NiSO4 (Cmcm, orthorhombic) was studied in Boltzmann equation in r²SCAN+U, where its share of the lattice thermal conductivity that is tunnelling between modes in r2SCAN+U at 300 K equals 2.09 % and its mean width of the phonons, as a share of their frequency, in r2SCAN+U at 300 K equals 1.2 %.

Within Boltzmann equation in r²SCAN+U, NiTaO3 (P-1) is found to have a share of the lattice thermal conductivity that is tunnelling between modes in r2SCAN+U at 300 K of 8.79 % and a mean width of the phonons, as a share of their frequency, in r2SCAN+U at 300 K of 3.1 %.

CaNi2F6 (P-31m, trigonal) was studied in Boltzmann equation in r²SCAN+U, where its share of the lattice thermal conductivity that is tunnelling between modes in r2SCAN+U at 300 K equals 4.92 % and its mean width of the phonons, as a share of their frequency, in r2SCAN+U at 300 K equals 1.7 %.

HfVO4 (C2/m, monoclinic) was studied in Boltzmann equation in r²SCAN+U, where its share of the lattice thermal conductivity that is tunnelling between modes in r2SCAN+U at 300 K equals 4.35 % and its mean width of the phonons, as a share of their frequency, in r2SCAN+U at 300 K equals 2.3 %.